HSEsol predicts that ScAsO3 in R3m has a ΔHf of -2.52 eV/atom.